Q: What does r²SCAN give for Lu3CdO (Pm-3m)?
A: The magnetic moment per atom is 0.00 μ_B/atom.